1. BaYAuSe3 (P21/m): derived from the RPA on the volume (on r2SCAN's orbitals) density (RPA) 6.67 g cm⁻³